First-principles data

r2SCAN+rVV10 gives bismuth antimonide (space group Fm-3m) an intraband plasma frequency for a-axis polarisation of 5.33 eV, a ħω_p,b of 5.33 eV, a c-axis plasma frequency of 5.33 eV and a largest principal value of the plasma frequency tensor of 5.33 eV. r2SCAN+rVV10 gives BiGeO4 (space group P2/c) an intraband plasma frequency for a-axis polarisation of 2.50 eV, a ħω_p,b of 2.07 eV, a c-axis plasma frequency of 2.22 eV and a largest principal value of the plasma frequency tensor of 2.67 eV. r2SCAN+rVV10 gives Ba2HgSbO6 (space group Fm-3m) an intraband plasma frequency for a-axis polarisation of 2.87 eV, a ħω_p,b of 2.87 eV, a c-axis plasma frequency of 2.87 eV and a largest principal value of the plasma frequency tensor of 2.87 eV. r2SCAN+rVV10 gives Ag2HgZn2 (space group I4mm) an intraband plasma frequency for a-axis polarisation of 8.44 eV, a ħω_p,b of 8.44 eV, a c-axis plasma frequency of 8.00 eV and a largest principal value of the plasma frequency tensor of 8.44 eV. r2SCAN+rVV10 predicts that HgBS (space group R-3m) has an intraband plasma frequency for a-axis polarisation of 4.38 eV, a ħω_p,b of 4.38 eV, a c-axis plasma frequency of 0.96 eV and a largest principal value of the plasma frequency tensor of 4.38 eV. r2SCAN+rVV10 gives NaSrGe2O6 (space group Fm-3m) an intraband plasma frequency for a-axis polarisation of 1.79 eV, a ħω_p,b of 1.79 eV, a c-axis plasma frequency of 1.79 eV and a largest principal value of the plasma frequency tensor of 1.79 eV. r2SCAN+rVV10 predicts that TiTaS4 (space group P2/m) has an intraband plasma frequency for a-axis polarisation of 3.99 eV, a ħω_p,b of 4.52 eV, a c-axis plasma frequency of 1.24 eV and a largest principal value of the plasma frequency tensor of 4.52 eV. r2SCAN+rVV10 predicts that Ag3CdIn4 (space group P1) has an intraband plasma frequency for a-axis polarisation of 5.97 eV, a ħω_p,b of 5.89 eV, a c-axis plasma frequency of 5.53 eV and a largest principal value of the plasma frequency tensor of 6.25 eV. r2SCAN+rVV10 predicts that PtSe4 (space group P21/c) has an intraband plasma frequency for a-axis polarisation of 1.47 eV, a ħω_p,b of 1.69 eV, a c-axis plasma frequency of 1.65 eV and a largest principal value of the plasma frequency tensor of 1.71 eV. r2SCAN+rVV10 predicts that Cs4Pd (space group Im-3m) has an intraband plasma frequency for a-axis polarisation of 1.17 eV, a ħω_p,b of 1.17 eV, a c-axis plasma frequency of 1.17 eV and a largest principal value of the plasma frequency tensor of 1.17 eV. r2SCAN+rVV10 predicts that TiTa2S6 (space group P-31m) has an intraband plasma frequency for a-axis polarisation of 4.66 eV, a ħω_p,b of 4.66 eV, a c-axis plasma frequency of 1.35 eV and a largest principal value of the plasma frequency tensor of 4.66 eV. r²SCAN predicts that Ba4Bi3O11 (space group Amm2) has an intraband plasma frequency for a-axis polarisation of 0.30 eV, a ħω_p,b of 1.57 eV and a c-axis plasma frequency of 1.60 eV. r2SCAN+rVV10 predicts that In5Bi3 (space group I4/mcm) has an intraband plasma frequency for a-axis polarisation of 4.29 eV, a ħω_p,b of 4.29 eV, a c-axis plasma frequency of 3.79 eV and a largest principal value of the plasma frequency tensor of 4.29 eV. r2SCAN+rVV10 predicts that SrHf3S6 (space group C2/m) has an intraband plasma frequency for a-axis polarisation of 4.27 eV, a ħω_p,b of 4.37 eV, a c-axis plasma frequency of 1.59 eV and a largest principal value of the plasma frequency tensor of 4.37 eV. r2SCAN+rVV10 gives CuHg (space group Pm-3m) an intraband plasma frequency for a-axis polarisation of 9.30 eV, a ħω_p,b of 9.30 eV, a c-axis plasma frequency of 9.30 eV and a largest principal value of the plasma frequency tensor of 9.30 eV. r2SCAN+rVV10 predicts that HgCdZn (space group Fmmm) has an intraband plasma frequency for a-axis polarisation of 7.58 eV, a ħω_p,b of 8.46 eV, a c-axis plasma frequency of 6.90 eV and a largest principal value of the plasma frequency tensor of 8.46 eV. r2SCAN+rVV10 gives HfBeGe (space group P63/mmc) an intraband plasma frequency for a-axis polarisation of 2.71 eV, a ħω_p,b of 2.71 eV, a c-axis plasma frequency of 2.64 eV and a largest principal value of the plasma frequency tensor of 2.71 eV. r²SCAN predicts that YSbTe4 (space group P4/nmm) has an intraband plasma frequency for a-axis polarisation of 8.25 eV, a ħω_p,b of 8.25 eV, a c-axis plasma frequency of 0.52 eV and a ħω_p,max − ħω_p,min (r²SCAN) of 7.73 eV. r²SCAN gives Y2Te3S2 (space group Cmcm) an intraband plasma frequency for a-axis polarisation of 7.52 eV, a ħω_p,b of 0.03 eV and a c-axis plasma frequency of 7.67 eV. r²SCAN predicts that LiNdTe5Se (space group Pmmn) has an intraband plasma frequency for a-axis polarisation of 9.04 eV, a ħω_p,b of 8.85 eV, a c-axis plasma frequency of 0.18 eV and an average in-plane plasma frequency (r2SCAN) of 8.95 eV. r2SCAN+rVV10 gives LiMoO3 (space group R3c) an intraband plasma frequency for a-axis polarisation of 4.38 eV, a ħω_p,b of 4.38 eV, a c-axis plasma frequency of 4.95 eV and a largest principal value of the plasma frequency tensor of 4.95 eV. r2SCAN+rVV10 gives BiWSe2 (space group P-6m2) an intraband plasma frequency for a-axis polarisation of 6.79 eV, a ħω_p,b of 6.79 eV, a c-axis plasma frequency of 1.15 eV and a largest principal value of the plasma frequency tensor of 6.79 eV. r²SCAN predicts that Ca2TiNbO6 (space group P21/c) has an intraband plasma frequency for a-axis polarisation of 3.14 eV, a ħω_p,b of 3.11 eV and a c-axis plasma frequency of 3.32 eV. r2SCAN+rVV10 predicts that Te3Se4 (space group C2/c) has an intraband plasma frequency for a-axis polarisation of 2.01 eV, a ħω_p,b of 2.11 eV, a c-axis plasma frequency of 3.47 eV and a largest principal value of the plasma frequency tensor of 3.52 eV. r2SCAN+rVV10 gives BiSnSe2 (space group P4/mmm) an intraband plasma frequency for a-axis polarisation of 5.28 eV, a ħω_p,b of 5.28 eV, a c-axis plasma frequency of 5.74 eV and a largest principal value of the plasma frequency tensor of 5.74 eV. r2SCAN+rVV10 gives Cs3In5Cl12 (space group Im-3m) an intraband plasma frequency for a-axis polarisation of 2.99 eV, a ħω_p,b of 2.99 eV, a c-axis plasma frequency of 2.99 eV and a largest principal value of the plasma frequency tensor of 2.99 eV. r2SCAN+rVV10 gives AlGe2S4 (space group Fd-3m) an intraband plasma frequency for a-axis polarisation of 2.57 eV, a ħω_p,b of 2.57 eV, a c-axis plasma frequency of 2.57 eV and a largest principal value of the plasma frequency tensor of 2.57 eV. r2SCAN+rVV10 gives Sr2AlWO6 (space group Fm-3m) an intraband plasma frequency for a-axis polarisation of 2.19 eV, a ħω_p,b of 2.19 eV, a c-axis plasma frequency of 2.19 eV and a largest principal value of the plasma frequency tensor of 2.19 eV. r2SCAN+rVV10 predicts that Pb2AsS (space group R-3m) has an intraband plasma frequency for a-axis polarisation of 5.23 eV, a ħω_p,b of 5.23 eV, a c-axis plasma frequency of 4.90 eV and a largest principal value of the plasma frequency tensor of 5.23 eV.